First-principles data

r2SCAN meta-GGA run on IrAl (CsCl prototype), Σ5 (310)[001] symmetric tilt GB, S on Ir site, Ir substitutional site, 0.9 Å off the boundary plane, 1 solute/0.85 nm² (remark: not checked against measurements) finished: segregation energy from a substitutional site in bulk IrAl (negative if bound) = -1.82 eV